DFT results

| crystal | symmetry | system | method | remark | result |
|---|---|---|---|---|---|
| GaN(10-10), with one F on each top Ga and one H on each top N | - | band of the antisymmetric Ga-N stretch of NH bonded to three Ga (mixed with the skeletal bend at NH bonded to three Ga; skeletal bend at Ga bonded to F and three N; 11 modes per cell), simulation cell of 1.0 nm² | r²SCAN+rVV10 | - | mean length of the stretching bonds 1.942 Å; Cartesian force constant between the bond's two atoms (along the bond) 9.1 eV/Å² |
| α-tungsten diphosphide | - | r²SCAN geometry, b < c < a setting | LAK | - | product ρλ of resistivity and mean free path (constant mean free path, from the conductivity's mean over directions) 27.6 ×10⁻¹⁶ Ω m² |
| cubic indium sesquioxide | - | chromium substitutional on indium, most stable configuration of each charge state | DD-r²SCAN | the supercell may bias an open shell's anisotropy; not checked against measurements | lowest principal value of the elastic dipole (positive if it expands the crystal) (charge +2, Fermi level at the valence band top) -9.2 eV; middle principal value of the elastic dipole (positive if it expands the crystal) (charge +2, Fermi level at the valence band top) -8.4 eV; highest principal value of the elastic dipole (positive if it expands the crystal) (charge +2, Fermi level at the valence band top) -6.3 eV |
| bare TiN(100) | - | reaction MoCl5 → MoCl4* + Cl* at a full inhibitor layer of trichloro(propyl)silane (bound by Si(nPr)Cl3 → SiC3H7Cl2* + Cl*; 1.7 per nm²), less one molecule per cell,, 1.78 nm² cell, gas at 10 Pa | transition-state theory on rev-vdW-DF2//r²SCAN+rVV10 | not checked against measurements; an unconfirmed saddle; its electronic state is in doubt; the product can fall back, so it assumes a further step that takes 1 s; with estimated vibrations | log10 of the net rate per site in s⁻¹, ignoring competing reactions (250 °C) -0.3; log10 of the net rate per site in s⁻¹, ignoring competing reactions (400 °C) -0.1; log10 of the net rate per site in s⁻¹, ignoring competing reactions (550 °C) 0.0 |
| single gas-phase pair of neutral N and Pd atoms | - | lowest state identified, spin-unrestricted SCF | scalar-relativistic r²SCAN | - | expectation value of S² (1 Å apart) 0.75; expectation value of S² (1.1 Å apart) 3.75; expectation value of S² (1.2 Å apart) 3.76; expectation value of S² (1.3 Å apart) 3.76; expectation value of S² (1.4 Å apart) 3.76; expectation value of S² (1.5 Å apart) 3.76 |
| stacking fault on (1 1 0) with displacement vector 1/4[1 -1 1] in C11b WSi2 | - | - | PBEsol + spin-orbit coupling + Landauer transport | the same calculation in r2SCAN missed its lab check on pure metals' clean boundaries; sensitive to the cell, as the crystal has few channels | specific resistance 21.9 fΩ m²; mean electron reflection probability 74.4 %; Landauer conductance per area 0.03393 ×10¹⁵ S/m² |
| NH₂/NH-terminated β-Si₃N₄(0001) with 6.0 NH₂ nm⁻² and 6.0 NH nm⁻² | - | surface N atom (bonded to Si, and to Mo of the adsorbate; accepting an H bond from N; level with the adsorbate-free surface's top heavy atom) beside the adsorbed product of the step N-H* + MoCl5 → N-MoCl4* + HCl, θ = 0.67 nm⁻² | r²SCAN on r²SCAN+rVV10 geometries | the product may have lower forms | Bader charge of N (ground state) -1.42 e; Bader charge of N (with the core hole, counting its charge) -1.22 e |
| metallic rhodium (Rh) | Fm3̄m | substitutional Bi on the Rh site at the (111) intrinsic stacking fault | RPBE on r²SCAN geometries | not checked against measurements | segregation energy (on the site nearest the fault plane, negative if bound) -0.090 eV |
| clean C54-TiSi₂(001) | - | surface Ti atom (bonded to 8 Si, and to N of the adsorbate; 0.1 Å above the adsorbate-free surface's top heavy atom) beside intact adsorbed NMe3, θ = 0.64 nm⁻² | PBEsol ΔSCF on r²SCAN+rVV10 geometries | its lab check passed, but had no case like this; the thin slab distorts; the surface is metastable, as it has a lower form | core-level Ti 2p3/2 binding-energy shift (relative to the substrate's own line) 0.69 eV |
| the first transition state in the aqueous cleavage of the Ge-O bond of Ge(OH)3-OSi(OH)3 (a cluster model of SiGe's oxide) by F⁻ | - | 3 further explicit waters, etchant at 1 mol/L, associative path; at this point: Ge-F forms | ωB97M-V/SMD//B3LYP-D4 | - | Ge-O Wiberg bond order (bond to the leaving group) 0.73; intrinsic atomic orbital charge on the central Ge 1.76 e; intrinsic atomic orbital charge on the leaving O -0.98 e; Ge-F Wiberg bond order (forming bond) 0.15 |
| reaction [Co(H₂O)₆]³⁺ + F⁻ ⇌ [CoF(H₂O)₅]²⁺ + H₂O in aqueous solution | - | - | PBE0-D3(BJ)/SMD//B3LYP-D4 with no outer waters | the same calculation in ωB97M-V/SMD missed its lab check; the method's mean absolute error on like measurements is 8.8 log units | log10 of the binding constant at 25 °C 22.7 |
| Ru atom dissolved interstitially in amorphous SiOCN with 11% H content | - | charge q = 0, average of all cells | r²SCAN | the glass is a bond-switching model | Bader charge of Ru (at the start of migration) -0.15 e; net spin moment (at the start of migration) 0.7 μB; distance from Ru to its nearest atom (at the start of migration) 1.88 Å; strain energy of the glass (at the start of migration) 4.21 eV |
| monoclinic (P21/c) Hf0.5Zr0.5O2 with Al on 6.25% of the cation sites, compensating vacancies on 1.56% of the O sites and uncompensated vacancies on 1.56% of the O sites | - | stress-free, one quasi-random Hf15Zr15Al2O62 cell | HSE06 on r²SCAN+rVV10 geometries | not checked against measurements | computed band gap (counting any defect levels) 2.0 eV |
| amorphous MoO₃ surface bearing 4.1 OH groups per square nanometer, a model of the native oxide on Mo metal | - | reaction OH* + Hacac → acac* + H2O (Hacac = acetylacetone (enol)), in-plane cell area 1.46 nm², pressure of the gas 10 Pa | transition-state theory on optB88-vdW//r²SCAN+rVV10 | r2SCAN+rVV10 missed its lab check on sticking probabilities; a structure isn't fully relaxed; one patch of a glass that a learned potential made | Arrhenius activation energy of the reaction from the adsorbed state (250 °C) 0.38 eV; log10 of the rate constant of the reaction from the adsorbed state in s⁻¹ (250 °C) 9.2 |
| gaseous MoO2(OMe)2⁻ | - | doublet, anion of: dimethoxodioxomolybdenum | ωB97X-D3(BJ) | - | zero-point energy 2.413 eV |
| amorphous InGaZnO4 of low density (5.24 g/cm³) | - | O atom (bonded to 1 In, 1 Ga and 1 Zn at 1.83 to 2.05 Å) (the lower in coupling of 2 such), defect-free, quenched sample 7 | LAK on r²SCAN geometries | such values missed their lab check; a learned potential made the glass | quadrupole coupling C_Q of ¹⁷O -5.04 MHz |
| single gas-phase pair of neutral Cu and Mo atoms | - | ΔE = E_pair − ΣE_atom, lowest electronic state identified | scalar-relativistic ωB97M-V | not checked against measurements | interaction energy (0.7 Å apart) 559.1 eV; interaction energy (0.8 Å apart) 320.0 eV; interaction energy (0.9 Å apart) 192.0 eV; interaction energy (1 Å apart) 118.6 eV; interaction energy (1.1 Å apart) 74.23 eV; interaction energy (1.2 Å apart) 46.75 eV |
| WO₂Cl₂ + BH₃ → WH(O)₂Cl + BH₂Cl (gas-phase ligand exchange) | - | - | collision-limit rate theory on ωB97M-V//ωB97X-D3(BJ) | not checked against measurements; no saddle was found, and the real rate may be far lower | log10 of an upper bound on the reaction probability per collision (100 °C, high-pressure limit) -2.3; log10 of an upper bound on the reaction probability per collision (200 °C, high-pressure limit) -1.6; log10 of an upper bound on the reaction probability per collision (300 °C, high-pressure limit) -1.2; log10 of an upper bound on the reaction probability per collision (400 °C, high-pressure limit) -0.9 |
| alpha-quartz silicon dioxide | - | iridium substitutional on silicon, total magnetic moment 2 μB for q = +1 and 3 μB for q = 0, metastable configuration at q = +1 | DD-r²SCAN | such values missed their lab check | emission width at 0 K (electron capture at charge +1) 0.59 eV; emission width at 0 K (hole capture at charge 0) 0.57 eV |
| atomic N adsorbed on Mo(110), with half a layer of O in threefold hollows (2×1) | - | θ = 0.89 nm⁻² | vdW-DF2 | not checked against measurements | adsorption energy (negative if bound) -5.80 eV; adsorption energy (against half a free N2 molecule) -0.69 eV |
| indium(III) phosphide (InP) | F4̄3m | 1/6[112̄](111) slip, glide set, 3% normal compression of the slip plane, enthalpy-type fault energy at the fixed normal stress this strain produces | r²SCAN | not checked against measurements | unstable stacking fault energy (relaxed only along the normal) 1224 mJ/m²; fraction of the slip at the energy's maximum (relaxed only along the normal) 0.5; greatest restoring stress (relaxed only along the normal) 16.57 GPa; fault energy after the whole slip (relaxed only along the normal) 27.9 mJ/m² |
| LiGe (lithium germanide) | I4₁/a | at the r2SCAN equilibrium geometry | LAK | its Fermi surface is small, so slight doping could change this greatly | ballistic conductance per area (across the (001) plane) 0.0193 ×10¹⁵ S/m²; ballistic conductance per area (across the (100) plane) 0.0232 ×10¹⁵ S/m²; ballistic conductance per area (across the (110) plane) 0.0232 ×10¹⁵ S/m²; ballistic conductance per area (across the (101) plane) 0.0217 ×10¹⁵ S/m²; ballistic conductance per area (across the (111) plane) 0.0223 ×10¹⁵ S/m² |
| niobium metal (Nb) | Im3̄m | freestanding (110) thin film (t = 2.35 nm), conduction along [001] at 300 K, 10 atomic planes thick | PBEsol + non-self-consistent spin-orbit coupling on rescaled r²SCAN geometries | not checked against measurements | ballistic conductance per width (Fermi level shifted by -0.2 eV) 57.0 G₀/nm; ballistic conductance per width (Fermi level shifted by -0.1 eV) 54.7 G₀/nm; ballistic conductance per width (Fermi level shifted by +0.1 eV) 48.8 G₀/nm; ballistic conductance per width (Fermi level shifted by +0.2 eV) 45.1 G₀/nm |
| host Al-O bond close to the interface of an amorphous Al₂O₃ film on amorphous In₃GaZn₂O₈ | - | 2.8 Å into the amorphous Al2O3 from interface 2, total charge 0, reaction: among the atoms of Al-O + HF, a step that breaks O-Al, Al-O, Al-O and O-H and forms Al-O, Al-O and O-H | r²SCAN | one path at one site in one model; a more direct path may be much lower; an end point may not be fully relaxed; more than one step, with one saddle converged; not checked against measurements | forward barrier 0.55 eV; reverse barrier 0.96 eV |